Simulation summary

Formula & System & Method & Remark & Result \\
\hline
rutile TiO2 & Mg_Ti-Mg_Ti associate, charge -1, spin 1/2, about C1 symmetry, nucleus: Ti with 6 O at 1.80 to 2.16 Å, 2.16 Å from the atom with the most spin & r²SCAN on HSE06 geometries & this charge is never the stable one; in a test radical the isotropic part was over 25% off the all-electron value & ⁴⁷Ti Fermi contact term a_iso 2.00 MHz; axial component of the ⁴⁷Ti hyperfine tensor, (A∥ − a_iso)/2 -0.05 MHz \\
Σ3 (112)[1-10] STGB in IrAl (CsCl structure) & pulled along its normal at 0 K with the lateral lattice held, 40-site bicrystal 4.2 Å across at its narrowest with boundaries 12 Å apart, 450 eV cutoff, strain counted from the clean bicrystal's length, tension positive & r²SCAN & not fully relaxed & normal stress at 14.25% strain 20.6 GPa; normal stress at 15% strain 20.5 GPa \\